{"compound": "monoclinic MgCu2SiSTe3", "space_group": "No. 8", "method": "mBEEF", "harmonic average of the effective mass of holes over crystal directions [m_0]": 0.392}